First-principles data

CdAu5Ag2 in Immm by MACE-MPA-0 (machine-learned potential) -> cell volume per atom 18.3 Å^3/atom